First-principles data

Ru7Ni3 (Amm2); DFT-PBEsol; density of states within about 0.2 eV of the Fermi level: 1.157 states/eV per atom
VRe3P4 (Pmm2); DFT-PBE; density of states within about 0.2 eV of the Fermi level: 0.407 states/eV per atom
Ca2NbSnO6 (I4/m); DFT-r2SCAN; density of states within about 0.2 eV of the Fermi level: 0.614 states/eV per atom
full-Heusler LiIrGa2, biaxial ε_∥ = +3%, (001) plane; BLYP; density of states within about 0.2 eV of the Fermi level: 0.437 states/eV per atom; mean Fermi velocity: 7.031 10⁵ m/s; mean in-plane stress, positive in tension: 1.962 GPa